DFT results

1. monoclinic TmAgGe2Se4 in Cm, No. 8: DFT-HSE06 (remark: 4f levels left out) computed band gap 0.96 eV